DFT results

Task: estimate the DFT-PBE result for Mg4S2SeTe (space group P3m1, no. 156).
Answer: elastic constant C13 29.87 GPa, elastic constant C33 78.73 GPa, elastic constant C44 13.55 GPa, Poisson's ratio (Hill average) 0.340, longitudinal speed of sound in a polycrystal 4.841 km/s and transverse speed of sound in a polycrystal 2.384 km/s